solid Ga(C7H11N2)(Me)2 (C7H11N2 has SMILES CN(C)Cc1ccc[n-]1), molecular crystal, space group P21/c, 4 formula units per primitive cell, hypothetical packing copied from the Al analogue by rev-vdW-DF2 => mean Ga-N bond length 2.049 Å, mean Ga-C bond length 1.976 Å, shortest intermolecular C-H contact 2.67 Å, shortest intermolecular H-H contact 2.21 Å, shortest intermolecular C-C contact 3.35 Å, shortest intermolecular Ga-C contact 3.86 Å
solid Ga2(NiPr2)2H4, molecular crystal, space group C2/c, 2 formula units per primitive cell, hypothetical packing copied from the Al analogue by rev-vdW-DF2 => mean Ga-N bond length 2.040 Å, shortest intermolecular H-H contact 2.27 Å, shortest intermolecular C-H contact 2.91 Å, shortest intermolecular C-C contact 3.52 Å, shortest intermolecular Ga-C contact 4.39 Å
solid Ga(C17H30N3)(Me)2 (C17H30N3 has SMILES C1CCC(N=C([N-]C2CCCCC2)N2CCCC2)CC1), molecular crystal, space group Pbcn, 4 formula units per primitive cell, hypothetical packing copied from the Al analogue by rev-vdW-DF2 => mean Ga-N bond length 2.030 Å, mean Ga-C bond length 1.989 Å, shortest intermolecular H-H contact 1.96 Å, shortest intermolecular N-H contact 2.67 Å, shortest intermolecular C-H contact 2.83 Å, shortest intermolecular Ga-C contact 4.29 Å
solid Ga2(C5H10N)2H4 (C5H10N has SMILES C1CC[N-]CC1), molecular crystal, space group P21/c, 2 formula units per primitive cell by rev-vdW-DF2 => mean Ga-N bond length 2.027 Å, shortest intermolecular H-H contact 2.32 Å, shortest intermolecular C-H contact 3.00 Å, shortest intermolecular C-C contact 3.64 Å, shortest intermolecular Ga-C contact 3.87 Å